TPSS gives In4SbAs3 (space group P-43m) ([110], [001] shear strain component = +1.12%) a computed Eg of 0.0 eV.